Calculations on Al2InN3 (Cm, No. 8) with HSE06@PBE yield a computed widest gap in the density of states around EF of 2.791 eV and a computed highest occupied to lowest unoccupied eigenvalue gap of 2.791 eV.
Calculations on a two-dimensional crystal of ordered Sn0.25Ge0.75S0.25Se0.75 (R3m, No. 160) (layer count 1) with LDA (remark: doubtful) yield a WF of 5.26 eV.